Task: estimate the ωB97M-V//ωB97X-D3(BJ) result for the gas-phase dissociation Hf(NMe2)3(OiPr)⁺ → Hf(NMe2)2(OiPr)⁺ + NMe2 (remark: not checked against measurements).
Answer: energy of dissociation at 0 K 2.50 eV

Q: What does ωB97M-V//ωB97X-D3(BJ) give for the gas-phase dissociation GaMe3(PH3)⁻ → GaMe2(PH3) + CH3⁻ (remark: not checked against measurements; the ion is at best metastable; a dipole-bound anion wouldn't show in this basis)?
A: The energy of dissociation at 0 K is 2.95 eV.

Q: What does ωB97M-V//ωB97X-D3(BJ) give for the gas-phase dissociation MoH2F4⁺ (rearranged) → MoHF4⁺ (rearranged) + H (remark: not checked against measurements; spin-contaminated; lacks the spin-orbit correction)?
A: The energy of dissociation at 0 K is 2.57 eV.

Task: estimate the ωB97M-V//ωB97X-D3(BJ) result for the breakup of the free Hf(SiCl$_{3}$)Cl$_{3}$⁻ ion into separated HfCl$_{3}$ and SiCl$_{3}$⁻ fragments (remark: not checked against measurements).
Answer: energy of dissociation at 0 K 1.79 eV

Task: estimate the ωB97M-V//ωB97X-D3(BJ) result for the gas-phase dissociation Ta(NEt)H3⁻ → Ta(NEt)H2 + H⁻ (remark: not checked against measurements).
Answer: energy of dissociation at 0 K 3.42 eV

Q: What does ωB97M-V//ωB97X-D3(BJ) give for gas-phase bond cleavage in NbOCl$_{2}$⁻ yielding NbCl$_{2}$ + O⁻ (remark: not checked against measurements; a ground state's spin is unsure)?
A: The energy of dissociation at 0 K is 7.91 eV.

Task: estimate the ωB97M-V//ωB97X-D3(BJ) result for the breakup of the free Ir(OAc)$_{2}$⁻ ion into separated Ir(OAc) and OAc⁻ fragments (remark: not checked against measurements; a ground state's spin is unsure).
Answer: energy of dissociation at 0 K 3.05 eV

Q: What does ωB97M-V//ωB97X-D3(BJ) give for the gas-phase dissociation SbCl2(SMe)⁺ → SbCl2⁺ + SMe (remark: not checked against measurements)?
A: The energy of dissociation at 0 K is 1.82 eV.